amorphous Ga-Zn mixed oxide with a molar Ga-to-Zn ratio of 1:5, Zn atom (bonded to 3 O; to 4 O without the defect; 1.70 Å from the defect) at an O vacancy (charge 0; the missing O was bonded to 4 Zn; nearest metals Zn at 1.6 Å, Zn at 1.7 Å, Zn at 1.7 Å, Zn at 1.9 Å and Zn at 3.7 Å)
functional: r2SCAN
remark: such values missed their lab check; a learned potential made the glass; the sign means little, as η is near 1
quadrupole coupling C_Q of ⁶⁷Zn: 15.7 MHz
field-gradient asymmetry η: 0.96

GaInO₄Zn (P2/m, #10), vacancy-vacancy pair (V_O–V_Zn), Ga and Zn ordered in rows, charge +1, spin 1/2, on the O site with 2 Ga and 2 Zn at a mean 1.99 Å, about C1 symmetry, nucleus: Ga with 4 O at 1.84 to 1.96 Å, 3.84 Å from the atom with the most spin
functional: HSE06
remark: the isotropic part lacks core polarization
isotropic ⁶⁹Ga hyperfine coupling a: -8.99 MHz
axial ⁶⁹Ga hyperfine coupling b (A∥ = a + 2b): 0.23 MHz

isolated slab with 8 metal-atom layers built from bulk P42/nmc Hf₀.₅Zr₀.₅O₂ in the (100) orientation, indexed on a 3.6 × 3.6 × 5.2 Å cell, Hf and Zr in alternate planes, with 1 × (O replaced by NH) on each face per 37 Å² cell
functional: HSE06 on r2SCAN+rVV10 geometries
remark: not checked against measurements; the film left that phase as it relaxed, and what it became depends on the search; sensitive to the arrangement of H
magnitude of the difference between its faces' vacuum levels: 0.00 eV

Al₃Os₂ (I4/mmm, #139), Al_Os–V_Os defect complex
functional: RPBE + transition-state theory with r2SCAN vibrations
remark: the same calculation in r2SCAN missed its lab check on diffusion in compounds; a lower path may exist; uses lower magnetic states in which it wasn't relaxed
log10 of the defect's own diffusion coefficient in cm²/s at 300 °C (along c): -26.7

gas-phase dissociative ionization e⁻ + AlCl3(NHMe2) → AlCl2(NHMe2)⁺ + Cl + 2 e⁻
functional: CCSD(T)//ωB97X-D3(BJ)
remark: not checked against measurements
thermochemical threshold energy at 0 K: 11.25 eV

SiH2(NMe2)2 adsorbed on bare Ir(111), coverage 0.98 per nm², intact
functional: r2SCAN+rVV10
remark: this method missed its lab check; at best metastable, as a reacted form is lower in r2SCAN+rVV10
adsorption energy (negative if bound): -1.23 eV

ZrCl₄ adsorbate on a clean AlN(10-10) substrate, coverage 1.08 per nm², intact
functional: r2SCAN+rVV10
shortest bond from adsorbate Cl to surface Al: 2.28 Å
shortest bond from adsorbate Zr to surface N: 2.09 Å
largest change in Zr-Cl bond length on adsorption: 0.365 Å

zinc-blende GeSi, W-for-Si substitution (W_Si), an ordered alloy, net spin 2 μB at charge 0 and 1 μB at charge -1
functional: HISS
remark: the same atoms are lower as another defect; the spin is unsure; such values missed their lab check
relaxation energy (charge 0, from the geometry of charge -1): 0.05 eV
Huang Rhys factor (charge 0, from the geometry of charge -1): 2.0
effective phonon energy (charge 0, along the 0/-1 configuration coordinate): 26 meV
relaxation energy (charge -1, from the geometry of charge 0): 0.05 eV
Huang Rhys factor (charge -1, from the geometry of charge 0): 1.9
effective phonon energy (charge -1, along the 0/-1 configuration coordinate): 26 meV